HgZnO2 (R-3m, no. 166) by HSE06 -> computed band-gap energy 2.23 eV
Bi2ZnTiO6 (R3, no. 146) by G0W0 with spin-orbit coupling -> computed band-gap energy 3.91 eV